First-principles data

W(110), with half a layer of O in threefold hollows (2×1) versus amorphous SiO2 with 4.1 OH per nm², initial uptake of tetrakis(ethylmethylamido)hafnium with no inhibitor, 10 Pa precursor partial pressure | transition-state theory on r2SCAN+rVV10 (no better than guessing on published processes) (remark: this method missed its lab check on sticking probabilities; first steps on ideal surfaces, not a film's selectivity; one patch of a glass that a learned potential made; the slab has a lower form; this approach missed its lab check on selectivity; uptake on O-covered W may be too high; uptake on SiO2 may be too high) | log10 of the uptake rate on O-covered W over that on SiO2 (150 °C): 0.0 | log10 of the uptake rate on O-covered W over that on SiO2 (250 °C): 0.0 | log10 of the uptake rate on O-covered W over that on SiO2 (350 °C): 0.0